DFT results

1. PbCd3Te4 (Cm): GGA-PBEsol bulk modulus 29 GPa
2. CaZn2GaAl (I-4m2, No. 119): PET-OMAD-S (machine-learned potential) bulk modulus 62 GPa
3. La3RuSb (Pm-3m, No. 221): MACE-MPA-0 (machine-learned potential) bulk modulus 52 GPa
4. Sr4Se2BrCl3 (Cm, No. 8): PET-MAD-S 1.6 (machine-learned potential) bulk modulus 19 GPa
5. BeZn2STeSe (C2, No. 5): GGA-PBEsol bulk modulus 67 GPa
6. Cs2Cd2SPo2 (C2/m): GGA-PBEsol bulk modulus 16 GPa
7. Ge3STe2 (Cm, No. 8): PET-OMat-S (machine-learned potential) bulk modulus 29 GPa
8. YMnPb (P6_3/mmc, No. 194): GGA-PBEsol bulk modulus 67 GPa
9. MgPb4Te2S2Se (C2/m): GGA-PBEsol bulk modulus 50 GPa
10. MgScGa6 (P4/mmm, No. 123): MACE-MPA-0 (machine-learned potential) bulk modulus 64 GPa
11. Ga4Al2N3P3 (P3m1, No. 156): PET-OMAD-S (machine-learned potential) bulk modulus 113 GPa
12. CdPbAs2 (I-42d, No. 122): PET-OMat-S+D3(BJ) (machine-learned potential) bulk modulus 47 GPa
13. Y3PdZn2 (P-3m1, No. 164): PET-OMAD-S (machine-learned potential) bulk modulus 73 GPa
14. Rh3Al5 (P-6m2): PET-OMat-S (machine-learned potential) bulk modulus 124 GPa
15. VRuNiAu (Pmmm, No. 47): GGA-PBEsol bulk modulus 246 GPa
16. Nb2Ru (P-3m1, No. 164): HSE bulk modulus 240 GPa
17. GaPS2Se2 (C2, No. 5): PET-OMAD-S+D3(BJ) (machine-learned potential) (remark: doubtful: it relaxed to a cell whose proportions differ from the given one's by over 8%) bulk modulus 30 GPa
18. Rb5CuSb2 (R-3m, No. 166): GGA-PBEsol bulk modulus 15 GPa
19. PtNi3Si2 (P4mm, No. 99): MACE-MPA-0 (machine-learned potential) bulk modulus 190 GPa
20. Y4GePTe2 (P2/m, No. 10): HSE bulk modulus 71 GPa
21. Ru5Pt3 (Amm2, No. 38): MACE-MPA-0 (machine-learned potential) bulk modulus 308 GPa
22. SrPd2GeP (I4mm, No. 107): GGA-PBEsol bulk modulus 103 GPa
23. Ti3NbCu2 (P4/mmm, No. 123): PET-OMat-S (machine-learned potential) bulk modulus 122 GPa
24. GeSi3C3Sn (Cm, No. 8): PET-OMat-S (machine-learned potential) bulk modulus 141 GPa